When SiO2 (I41/amd) is calculated with BKS (force field), the energy relative to the C2/c structure is -43.28 meV/atom.